DFT results

formula; space group; case; method; remark; energy of formation [eV per atom]
orthorhombic NaEuAg2Cu2Ge4; C222; -; HSE06; doubtful: it includes the strain energy of another functional's geometry; -0.14
orthorhombic NiTiSb2O8; Cmmm; -; r2SCAN; -; -2.01
YTaN2O; P4mm; -; LDA; doubtful: it relaxed to a cell whose proportions differ from the given one's by over 8%; -2.19
cubic strontium tungsten fluoride SrWF6; Fm-3m; relaxed from Fm-3m; vdW-DF-cx; -; -2.95
trigonal lithium scandium selenide LiScSe2; P3m1; -; PBEsol; -; -1.57
hexagonal intermetallic Ti3Ru2Tl3; P-62m; -; MACE-MPA-0 (machine-learned potential); -; -0.11
tetragonal hafnium zirconium niobium antimonide HfZrNbSb; I4/mmm; -; SOGGA; -; -0.43
orthorhombic C4H12CdI2N4O4; Fdd2; -; rVV10; -; -0.60
monoclinic iridium platinum nickel silicide IrPt4Ni3Si4; Pm; -; vdW-DF-C09; doubtful: it includes the strain energy of another functional's geometry; -0.63
Zr4NbGa3; I4/mmm; -; PBEsol; -; -0.46
C2H16B9N; P21; -; LDA; doubtful: it includes the strain energy of another functional's geometry; -0.13
monoclinic intermetallic ZrTi2Nb6; C2/m; -; PET-OMat-S (machine-learned potential); -; 0.04
PbHg4Se5; I-4m2; -; PBEsol; -; -0.20
tetragonal lead zinc sulfide Pb3Zn2S5; I-4m2; -; LDA; -; -0.47
trigonal hafnium platinum nickel germanide Hf3Pt2NiGe3; P3m1; -; r2SCAN-L; -; -0.86
trigonal Nb2Mo2S7Se; P3m1; -; rev-vdW-DF2; -; -1.06
trigonal TaSn3S7Te; P3m1; -; LDA; doubtful: it includes the strain energy of another functional's geometry; -0.42
tetragonal iron palladium magnesium nitride FePdMg2N; P4/mmm; -; PBEsol; -; -0.45
tetragonal intermetallic MgIr2Ga2; P4/mbm; -; PET-MAD-S 1.6 (machine-learned potential); -; -0.54
trigonal copper scandium selenide CuScSe2; P3m1; -; HSE06; doubtful: it includes the strain energy of another functional's geometry; -1.32
tetragonal intermetallic Cu3AgSn5; I-4m2; -; vdW-DF2; doubtful: it includes the strain energy of another functional's geometry; 0.21
Pd6Se; R-3m; -; PET-OMat-S (machine-learned potential); -; -0.05
MgW5Se8; F-43m; -; LDA; -; -0.04
rhombohedral indium gallium arsenide In2Ga5As7; R3m; -; PBEsol; -; -0.26